Computed values

According to ωB97X-D3(BJ), gaseous LaI3⁻ (doublet, anion of: lanthanum triiodide) has a La(center)–I(ligand) distance of 2.988 Å and an angle I-La-I of 120 °.